Relaxed structures from a DFT study of an O vacancy near the interface of amorphous HfO2 on monolayer WSe2

They can include metastable forms and reference structures, such as a clean host or a free molecule. Learned potentials proposed many of the starting structures, and made any amorphous part.

A periodic cell (H8Hf50O103Se32W16), relaxed in HSE06+D3(BJ):
209
Lattice="13.1978 0 0 0 11.4296 0 0 0 20.1295" pbc="T T T"
Se 6.987 3.532 1.545
Se 8.657 6.418 1.544
Se 2.029 0.671 1.624
Se 5.325 0.702 1.609
Se 8.671 0.682 1.555
Se 11.966 0.683 1.592
Se 0.399 3.532 1.589
Se 3.664 3.512 1.612
Se 10.334 3.529 1.559
Se 2.031 6.404 1.606
Se 5.298 6.397 1.573
Se 11.969 6.393 1.577
Se 0.402 9.256 1.599
Se 3.657 9.293 1.618
Se 7.016 9.282 1.573
Se 10.323 9.268 1.575
W 5.348 2.612 3.24
W 8.662 2.593 3.193
W 11.947 2.585 3.244
W 0.384 5.438 3.245
W 3.67 5.431 3.237
W 7 5.449 3.178
W 10.306 5.442 3.2
W 5.339 8.329 3.202
W 8.66 8.317 3.208
W 11.949 8.293 3.237
W 7.018 11.183 3.22
W 10.306 11.167 3.232
W 2.027 2.575 3.268
W 2.042 8.308 3.263
W 0.39 11.151 3.272
W 3.688 11.17 3.278
Se 7.035 3.565 4.839
Se 5.351 6.409 4.816
Se 8.644 6.395 4.831
Se 2.035 0.676 4.933
Se 5.382 0.713 4.899
Se 8.659 0.707 4.873
Se 11.934 0.687 4.908
Se 0.376 3.546 4.909
Se 3.679 3.537 4.897
Se 10.283 3.553 4.868
Se 2.025 6.389 4.89
Se 11.925 6.388 4.891
Se 0.384 9.239 4.916
Se 3.712 9.248 4.908
Se 7.003 9.265 4.857
Se 10.295 9.256 4.884
H 5.897 6.573 7.027
H 2.838 5.738 7.163
O 5.431 3.455 7.279
H 8.422 7.041 7.337
H 0.371 0.342 7.542
O 3.533 6.105 7.716
O 0.124 10.853 7.716
O 0.96 2.107 7.774
O 10.967 2.47 7.83
O 6.183 6.254 7.891
O 8.336 7.738 7.996
Hf 5.958 1.733 8.101
O 2.8 9.435 8.223
O 4.055 0.962 8.294
O 7.914 1.282 8.438
O 13.06 5.031 8.504
Hf 12.668 3.152 8.619
O 1.039 7.657 8.578
Hf 5.001 4.707 8.754
O 11.9 8.619 8.89
O 10.619 6.391 8.979
Hf 2.398 1.908 9.09
Hf 3.02 7.576 9.092
Hf 0.645 9.638 9.112
O 3.162 3.856 9.204
O 5.094 8.71 9.228
Hf 9.889 1.977 9.345
Hf 9.947 8.257 9.295
Hf 4.111 10.536 9.289
Hf 12.66 6.705 9.51
Hf 6.743 7.479 9.484
O 8.744 3.691 9.596
O 5.782 2.907 9.707
O 9.815 11.203 9.705
O 2.094 0.007 9.828
O 8.058 9.2 9.848
Hf 7.731 11.215 9.897
O 4.415 6.39 10.088
O 0.802 2.87 10.235
O 6.553 5.373 10.245
O 11.703 1.309 10.285
O 11.266 3.619 10.319
Hf 9.872 5.168 10.546
O 1.884 6.221 10.623
O 2.234 9.045 10.641
O 8.782 7.039 10.708
O 13.015 10.538 10.918
Hf 7.255 3.336 11.031
O 8.345 1.421 11.076
O 3.167 2.156 11.126
Hf 2.293 4.27 11.069
O 13.145 7.933 11.159
O 10.475 8.97 11.202
O 11.514 6.071 11.339
O 4.302 10.758 11.338
Hf 11.112 11.078 11.329
O 6.395 7.859 11.582
O 7.043 10.49 11.704
Hf 12.576 2.59 11.806
Hf 1.649 10.953 11.836
Hf 5.27 6.081 11.906
O 8.802 4.369 12.088
Hf 1.754 7.693 12.117
Hf 8.442 8.737 12.069
O 6.272 1.901 12.313
O 3.771 4.748 12.307
Hf 4.378 1.259 12.388
O 0.799 4.19 12.389
O 3.831 7.822 12.499
O 6.281 4.41 12.602
Hf 11.707 7.618 12.633
Hf 5.28 9.37 12.629
O 0.729 1.216 12.653
O 11.242 1.185 12.759
O 9.364 10.649 12.878
Hf 7.623 0.52 13.128
O 1.346 9.448 13.173
O 2.925 0.163 13.316
O 11.714 3.666 13.323
O 0.442 6.971 13.525
O 9.752 8.059 13.509
O 5.579 11.293 13.629
O 7.153 8.932 13.706
O 11.938 9.462 13.682
O 8.564 2.248 13.769
O 3.679 2.485 13.933
Hf 7.878 4.23 13.934
Hf 13.149 4.998 14.12
O 8.003 6.229 14.118
O 11.409 6.175 14.122
O 5.281 6.334 14.062
Hf 10.516 2.351 14.275
Hf 1.869 1.536 14.441
Hf 4.374 4.333 14.379
O 2.799 5.553 14.603
O 4.828 8.999 14.656
O 0.64 3.09 14.828
Hf 10.276 9.993 14.754
O 6.302 3.881 15.112
Hf 6.657 7.55 15.108
Hf 0.363 9.401 15.08
O 7.668 11.381 15.118
O 9.607 4.237 15.156
Hf 9.754 6.49 15.182
O 10.198 0.609 15.32
Hf 3.539 7.265 15.258
O 1.241 11.238 15.435
Hf 5.635 10.745 15.576
O 2.079 8.561 15.756
O 10.175 8.347 15.954
O 11.934 10.31 16.019
O 11.486 2.568 16.116
O 13.126 5.163 16.134
O 5.22 7.092 16.425
O 2.283 2.074 16.451
O 4.265 3.931 16.492
O 7.969 6.858 16.461
O 6.687 9.366 16.617
O 6.077 1.137 16.673
O 12.934 7.991 16.798
O 4.024 11.082 16.823
O 8.144 2.838 16.905
Hf 0.232 3.203 16.896
Hf 8.308 0.763 16.958
Hf 6.215 3.39 17.096
O 10.209 5.819 17.097
O 2.98 6.588 17.089
Hf 11.395 0.554 17.157
O 9.608 10.604 17.232
Hf 10.099 3.709 17.284
Hf 1.954 0.158 17.4
O 0.085 1.18 17.593
Hf 1.696 8 17.819
Hf 10.76 8.909 17.828
Hf 12.387 6.129 17.886
O 9.976 1.674 18.013
Hf 3.224 3.119 18.049
O 6.456 5.142 18.063
O 11.912 4.097 18.163
Hf 4.744 6.487 18.249
O 1.434 3.773 18.335
Hf 8.159 6.428 18.342
O 1.388 9.949 18.275
Hf 5.087 0.508 18.438
O 7.307 0.053 18.566
O 8.862 8.366 18.639
Hf 7.076 9.436 18.577
O 5.224 2.582 18.67
O 11.775 10.516 18.704
O 3.115 1.144 18.774
O 9.007 4.577 18.944
O 0.808 6.618 18.868
O 11.283 7.402 18.922
O 6.465 7.495 18.931
O 3.608 8.089 18.944
H 12.724 10.373 18.863
O 3.636 4.96 19.13
H 2.717 5.269 19.216
H 4.107 8.918 19.162
O 5.26 10.093 19.176
H 8.495 3.998 19.517

A periodic cell (H16Hf100O207Se64W32, charge +2), relaxed in HSE06+D3(BJ):
419
Lattice="13.1978 11.4296 0 -13.1978 11.4296 0 0 0 20.1295" pbc="T T T"
Se -4.56 6.42 1.54
Se -4.534 12.13 1.532
Se -6.219 14.992 1.533
Se -2.869 14.981 1.55
Se -2.883 3.537 1.566
Se 0.385 3.548 1.584
Se 3.651 3.541 1.608
Se -1.247 6.407 1.567
Se 2.027 6.425 1.609
Se 5.293 6.428 1.587
Se -9.559 9.305 1.606
Se -6.202 9.288 1.556
Se -2.889 9.276 1.565
Se 0.391 9.275 1.598
Se 3.652 9.309 1.642
Se 6.997 9.301 1.613
Se 10.307 9.286 1.592
Se -11.186 12.121 1.61
Se -1.236 12.133 1.592
Se 2.023 12.111 1.639
Se 5.318 12.15 1.65
Se 8.647 12.121 1.579
Se 11.945 12.126 1.595
Se -7.884 12.155 1.588
Se 0.389 14.98 1.593
Se 3.655 14.951 1.631
Se 6.969 14.969 1.569
Se -1.239 17.839 1.587
Se 2.022 17.845 1.613
Se 5.283 17.83 1.578
Se -4.556 17.872 1.556
Se 0.386 20.702 1.597
W -1.262 2.6 3.245
W -6.213 5.465 3.188
W -2.908 5.456 3.198
W 0.37 5.455 3.237
W 3.663 5.453 3.243
W -7.875 8.343 3.189
W -4.555 8.328 3.194
W -1.265 8.308 3.23
W 5.324 8.34 3.239
W 8.65 8.333 3.23
W -6.19 11.198 3.193
W -2.906 11.182 3.215
W 10.294 11.183 3.248
W -4.545 14.04 3.172
W -1.264 14.034 3.244
W 8.65 14.036 3.212
W -7.856 14.061 3.224
W -6.211 16.897 3.185
W -2.907 16.888 3.2
W 3.654 16.881 3.247
W -1.259 19.743 3.245
W 2.015 2.591 3.26
W 2.022 8.324 3.27
W -12.818 11.168 3.266
W -9.523 11.189 3.256
W 0.374 11.164 3.279
W 3.672 11.187 3.305
W 7.005 11.2 3.262
W 2.006 14.019 3.275
W 5.333 14.06 3.271
W 0.376 16.884 3.251
W 2.028 19.755 3.257
Se -4.564 6.418 4.83
Se 5.345 6.409 4.845
Se -6.21 9.285 4.838
Se -4.552 12.151 4.846
Se -6.165 15.002 4.824
Se -4.562 17.833 4.843
Se 5.335 17.866 4.819
Se 3.673 3.544 4.887
Se -2.918 3.572 4.875
Se 0.369 3.564 4.903
Se -1.286 6.405 4.884
Se 2.004 6.404 4.889
Se -9.494 9.274 4.882
Se -2.923 9.273 4.869
Se 0.357 9.251 4.917
Se 3.682 9.26 4.931
Se 6.995 9.273 4.889
Se 10.293 9.272 4.9
Se -11.168 12.119 4.921
Se -1.288 12.131 4.903
Se 2.009 12.125 4.946
Se 11.932 12.134 4.912
Se -7.821 12.155 4.875
Se 5.363 12.165 4.939
Se 8.66 12.156 4.899
Se -2.934 14.997 4.858
Se 0.358 14.992 4.918
Se 3.647 14.991 4.902
Se 7.03 15.02 4.857
Se -1.284 17.833 4.893
Se 2.011 17.848 4.896
Se 0.38 20.689 4.916
H 3.004 5.33 6.944
H -7.391 6.58 7.02
H 5.708 6.597 7.191
O 5.348 14.855 7.227
H 2.726 16.807 7.21
H -4.735 7.027 7.32
O -7.669 14.82 7.262
H -4.898 18.601 7.301
O 3.522 5.773 7.622
H -12.955 11.613 7.577
H 0.363 11.63 7.591
O 3.454 17.266 7.64
O 0.959 2.066 7.736
O 0.211 10.685 7.743
O -2.278 14.077 7.738
O -9.971 9.186 7.847
O -0.022 22.139 7.779
O -2.205 2.454 7.903
O -7.16 6.273 7.907
O 0.873 13.382 7.874
O -4.852 7.687 8.012
O 8.312 7.873 7.962
Hf -7.278 13.023 7.983
Hf 5.784 13.161 7.989
O 6.057 6.44 8.082
O -9.202 12.305 8.155
O -5.268 12.585 8.256
O -0.107 5.042 8.426
O 0.997 7.753 8.422
O 7.61 12.522 8.362
O -0.03 16.358 8.428
O 4.074 12.155 8.465
O 1.054 19.076 8.47
Hf -0.464 3.147 8.587
O 4.382 8.507 8.642
Hf -0.594 14.513 8.682
Hf 5.079 4.58 8.764
Hf 4.936 16.096 8.754
O -1.365 8.614 8.885
O -7.22 11.044 8.911
O -2.596 17.623 8.941
Hf 3.028 18.932 8.855
O -1.323 19.885 8.858
O -2.572 6.373 9.005
Hf 2.838 7.175 8.978
Hf -10.78 13.232 9.022
Hf -3.476 13.303 9.043
Hf 6.497 8.257 9.118
O 6.059 10.28 9.104
Hf -9.147 10.357 9.191
Hf 2.324 13.205 9.159
Hf 0.483 20.964 9.231
O 3.295 3.642 9.277
Hf -3.274 8.253 9.341
Hf 0.404 9.597 9.324
O 3.2 15.028 9.273
Hf -3.221 19.481 9.328
O -8.133 8.433 9.433
Hf -0.534 6.671 9.472
Hf -6.405 7.422 9.501
Hf 3.944 10.323 9.493
O -3.408 11.012 9.536
Hf 10.053 13.489 9.525
Hf -0.442 17.994 9.473
O -11.108 11.261 9.598
O -4.336 15.044 9.619
O 8.783 15.175 9.609
O -7.328 14.035 9.669
O 5.792 14.288 9.65
Hf -5.457 11.116 9.848
O 1.988 11.216 9.777
O 9.883 11.351 9.841
O -5.158 9.103 9.907
O 8.274 9.209 9.892
Hf 7.848 11.226 9.889
O -1.687 12.853 10.039
O 4.044 6.009 10.147
O 0.883 2.938 10.198
O 2.418 8.893 10.231
O 6.393 16.862 10.178
O 3.93 17.395 10.195
O -1.349 1.362 10.332
O -1.883 3.648 10.346
O 0.881 14.252 10.313
O -6.785 16.463 10.278
O 2.399 20.359 10.312
O 1.578 6.221 10.492
O -1.618 15.285 10.462
Hf -3.275 5.184 10.606
Hf -3.22 16.555 10.605
O 1.458 17.6 10.614
O -4.381 6.993 10.778
O -4.177 18.439 10.92
O -0.048 22.104 10.932
Hf 2.349 4.402 10.97
O -0.032 8.153 11.035
O -0.288 10.767 10.995
O -4.749 12.733 10.952
O 8.317 12.936 11.011
Hf -5.902 14.684 11.023
Hf 7.254 14.771 10.989
Hf 2.29 15.846 10.987
O -0.005 19.589 11.021
O 6.103 7.908 11.077
O -10.14 13.126 11.093
O -2.728 8.98 11.245
Hf -2.225 11.265 11.238
O 3.01 13.044 11.205
O -2.601 20.482 11.166
O -1.562 6.13 11.308
O -8.944 10.68 11.329
O -1.582 17.663 11.282
O 4.357 10.643 11.383
Hf 11.245 11.097 11.444
O -6.799 7.755 11.65
O -6.122 10.435 11.707
O 7.142 10.492 11.707
Hf -11.361 11.259 11.693
Hf -0.514 2.659 11.822
Hf 5.32 5.973 11.776
Hf 1.59 11.309 11.906
Hf -0.563 14.237 11.879
Hf 5.14 17.469 11.889
Hf 1.776 19.234 11.939
Hf 1.766 7.879 12.042
Hf 8.635 8.788 12.031
O -4.368 4.338 12.102
Hf -4.777 8.71 12.12
O -4.353 15.708 12.086
O 3.83 4.647 12.277
O -6.81 13.258 12.278
O 6.264 13.322 12.297
O 0.91 4.218 12.364
Hf -8.719 12.643 12.397
O 3.709 16.038 12.384
O 3.813 19.196 12.398
O 3.784 7.848 12.503
Hf 4.391 12.641 12.546
O 0.902 15.678 12.458
O 6.319 15.885 12.496
Hf -1.484 7.708 12.613
Hf -7.94 9.333 12.579
Hf 5.344 9.268 12.631
O -1.986 12.831 12.564
Hf -1.397 19.146 12.587
O 0.807 1.3 12.671
O -6.878 15.769 12.655
O 11.292 12.71 12.763
O -3.789 10.655 12.895
O 9.416 10.692 12.896
O 0.684 12.777 12.869
O 1.552 21.055 12.934
O 1.396 9.588 12.982
Hf 7.647 11.954 13.129
Hf -5.502 11.887 13.164
O -1.44 3.755 13.284
O 0.523 7.01 13.376
O -10.183 11.664 13.362
O -1.199 21.132 13.44
O 7.178 8.664 13.466
O 2.917 11.591 13.459
O -1.299 15.163 13.505
O 0.542 18.625 13.45
O -3.306 19.571 13.534
O -3.442 8.098 13.57
O 5.605 11.234 13.616
O -7.589 11.255 13.591
O -6.086 8.935 13.747
O -1.151 9.385 13.802
O -4.559 13.608 13.781
O 8.55 13.686 13.774
O 5.412 6.372 13.888
O -9.354 13.941 13.903
Hf -5.236 15.605 13.946
Hf 7.816 15.657 13.906
O 3.704 13.897 14.028
Hf -0.016 5.068 14.051
O -5.263 6.225 14.121
O -1.767 6.265 14.099
O -1.6 17.68 14.112
O 5.117 17.695 14.06
O -5.036 17.6 14.181
Hf -2.674 2.449 14.253
Hf 4.534 4.361 14.34
Hf -2.583 13.796 14.265
Hf 0.205 16.556 14.268
Hf -11.192 13.117 14.429
Hf 4.207 15.804 14.476
O 2.937 5.539 14.561
O -8.498 8.993 14.598
O 4.969 8.958 14.649
Hf 1.897 12.989 14.607
O 2.537 17.029 14.604
Hf 0.528 21.148 14.703
O 0.68 3.158 14.783
Hf -2.847 9.922 14.828
Hf 10.371 10.039 14.779
O 0.801 14.653 15
O 6.183 15.288 15.031
O -3.582 4.285 15.086
Hf -6.667 7.532 15.08
Hf 6.819 7.496 15.114
O 7.674 11.303 15.085
O -5.537 11.41 15.14
O -2.572 11.952 15.097
O -3.525 15.568 15.132
Hf -3.486 6.483 15.17
Hf 3.668 7.255 15.17
Hf 0.446 9.357 15.167
O -6.788 15.357 15.17
Hf -3.267 17.906 15.176
O 10.207 12.111 15.261
Hf 3.329 18.757 15.26
O -11.815 11.379 15.362
O 1.242 11.248 15.539
Hf 5.629 10.723 15.596
Hf -7.615 10.757 15.562
O 2.3 8.643 15.656
O 1.749 19.967 15.746
O -1.071 21.851 15.818
O -2.911 8.241 16.038
O -2.843 19.776 15.951
O -1.701 2.617 16.086
O -0.059 5.191 16.052
O -1.175 10.127 16.209
O -1.654 13.981 16.154
O 5.378 6.89 16.306
O -0.071 16.67 16.322
O 2.316 2.144 16.438
O -5.317 7.009 16.424
O -8.156 7.12 16.374
O 4.335 3.943 16.495
O -5.019 18.395 16.529
O 0.115 7.852 16.626
O 6.672 9.327 16.606
O -6.658 9.377 16.635
O 6.087 12.59 16.616
O 2.367 13.483 16.561
O 4.199 15.459 16.558
O -7.141 12.517 16.709
Hf 0.249 3.248 16.835
O -9.218 11.094 16.81
O 8.146 14.271 16.807
O -3.616 10.578 16.899
O 4.062 11.076 16.866
Hf 8.357 12.195 16.878
O 3.145 6.602 17.023
O 9.76 10.569 17.011
Hf -4.961 12.139 17.033
O -5.049 14.213 16.953
Hf 0.217 14.675 17.026
Hf 6.202 14.787 17.009
O -2.83 17.086 16.964
O -3.274 5.796 17.135
Hf -1.731 11.949 17.065
Hf 11.439 11.998 17.07
O 2.794 18.081 17.073
Hf -6.944 14.861 17.151
Hf -3.096 3.733 17.309
Hf -3.112 15.05 17.273
Hf -11.244 11.619 17.389
O -0.587 19.4 17.381
O 0.11 1.223 17.536
Hf 1.959 11.586 17.507
O 0.105 12.594 17.659
Hf -0.598 6.219 17.815
Hf 1.909 8.009 17.764
Hf -2.675 8.943 17.923
O -3.227 12.967 17.925
O 6.423 16.574 17.926
Hf 1.478 19.415 17.913
Hf -2.425 20.305 17.876
Hf 3.239 3.184 18.034
O 9.992 13.082 17.954
O -1.277 4.21 18.082
Hf 3.236 14.546 18.148
O -6.617 16.555 18.097
Hf -0.965 17.46 18.13
Hf 4.918 6.438 18.196
Hf 4.627 17.908 18.195
O 1.444 3.873 18.26
Hf -5.114 6.352 18.26
O 1.507 9.9 18.31
O -1.324 15.407 18.285
O 1.372 21.408 18.272
Hf -8.159 11.957 18.449
Hf 5.122 11.966 18.439
Hf -4.719 18.007 18.431
O 7.364 11.47 18.46
O 1.43 15.134 18.483
Hf -6.32 9.362 18.615
Hf 7.02 9.433 18.584
O 11.809 10.524 18.62
O -5.899 11.391 18.619
O 5.264 14.033 18.645
O -4.458 8.355 18.697
O 8.862 8.647 18.717
O -7.975 14.014 18.686
O 0.968 6.665 18.845
O -1.783 7.466 18.756
O -1.71 10.59 18.78
O -10.109 12.621 18.755
H -0.431 21.817 18.757
O -6.866 7.429 18.908
O 6.606 7.468 18.929
O 3.806 8.068 18.891
O 3.169 12.566 18.857
O -4.111 16.014 18.927
O -2.558 18.505 18.912
O -4.275 4.505 18.96
O 0.718 17.994 19.046
O 3.476 19.467 18.958
O 3.709 5.003 19.114
H 2.814 5.373 19.213
H -9.263 8.87 19.205
H 4.228 8.901 19.205
O -8.066 10.105 19.196
H -0.835 10.441 19.156
O 3.587 16.419 19.166
O 5.282 10.178 19.277
H 2.666 16.704 19.314
H -4.747 15.505 19.437
H 8.43 15.357 19.55
